Compound, Space group, Case, Method, Result
(11-20)-oriented ordered ZnS0.5Te0.5 surface, "P3m1, #156", 8.1 Å slab, vdW-DF2, specific surface energy 0.25 J/m2
LiZn3 intermetallic, "P6_3/mmc, #194", -, r2SCAN, mean atomic volume 13.8 Å3/atom